α-cristobalite SiO2(101) with 4.9 NH2 per nm², etch step (*O)SiF3 + Cl2(g) → *OCl + SiClF3(g) (Cl2 breaking the last Si-O back bond; once the site has reacted with 2 HF), 1.63 nm² cell by r²SCAN+rVV10 (remark: this method missed its lab check on barriers; a lower path may exist; the surface is metastable, as it has a lower form) => reaction barrier measured from the adsorbed initial state 3.19 eV, transition-state energy relative to the separated reactants 2.65 eV, reverse barrier from the adsorbed products 1.49 eV